{"formula": "Mg2 S1 Se4 Zn3", "sg": "Imm2", "case": "Cu replacing Mg (next to 4 Se), 1 out of 10", "xc": "r²SCAN", "substitution energy E_sub [eV]": 3.12}
{"formula": "As3 Ga7 In1 P5", "sg": "Pm", "case": "Sn replacing Ga (site 2 of 7), 1 out of 28", "xc": "PET-MAD-S 1.6 (machine-learned potential)", "substitution energy E_sub [eV]": 0.98}
{"formula": "C3 Mg2", "sg": "C2/m", "case": "Al replacing Mg, 1 out of 24", "xc": "r²SCAN", "substitution energy E_sub [eV]": 1.87}
{"formula": "Ba3 Ga1 O5", "sg": "I4/mcm", "case": "F replacing O (14-fold site), 1 out of 20", "xc": "r²SCAN", "substitution energy E_sub [eV]": -4.18}
{"formula": "H4 Na2 Pd1", "sg": "I4/mmm", "case": "Fe replacing Pd, 1 out of 4", "xc": "HSE06", "remark": "doubtful: it includes the strain energy of another functional's geometry", "substitution energy E_sub [eV]": 1.93}
{"formula": "SrHfO3", "sg": "Cmcm", "case": "Cd substituting for Sr (8-fold site), 1 in 8", "xc": "r²SCAN", "remark": "doubtful: the cell's symmetry or starting geometry may have kept it from a lower structure", "substitution energy E_sub [eV]": 5.07}
{"formula": "Cu2 Ni1 Pt1", "sg": "I4/mmm", "case": "Co replacing Ni, 1 out of 8", "xc": "vdW-DF-C09", "remark": "doubtful: it includes the strain energy of another functional's geometry", "substitution energy E_sub [eV]": 0.38}
{"formula": "Ag4 Cu1 In1", "sg": "P4/mmm", "case": "Pd replacing Ag (13-fold site), 1 out of 16", "xc": "SevenNet-l3i5 (machine-learned potential)", "substitution energy E_sub [eV]": -0.39}